{"formula": "F-adsorbed Ag(111) (θ = 10.4 F/nm², initially adsorbate-free surface)", "case": "surface area of 0.86 nm² per cell", "xc": "r²SCAN+rVV10", "remark": "a rebuilt layer, which a real surface needn't reach; from a provisional projection", "mean ICOHP of the intact back bonds to Ag before the modification (lifted surface Ag bonded to 4 F of the added atoms) [eV]": -0.67, "mean ICOHP of the intact back bonds to Ag after the modification (lifted surface Ag bonded to 4 F of the added atoms) [eV]": -0.17}